Formula; Symmetry; Case; Theory; Volume [Å³ per atom]
cubic TiSi; Fm3̄m; -; r2SCAN meta-GGA; 16.5
rhombohedral SnSi₆C₇; R3m; -2.4% uniaxial deformation along [0001]; PET-MAD-S 1.6+D3(BJ) (machine-learned potential); 10.8